Simulation summary

Sr3FeO4F [I4/mcm] | PBE+U | magnetization M 0.00 μB per atom
Zr2TaMoSi4 [Pmm2] | r²SCAN | E_form -0.40 eV per atom